Simulation summary

Co2Cr3O12 in C222 / r²SCAN+U / formation energy: -1.32 eV/atom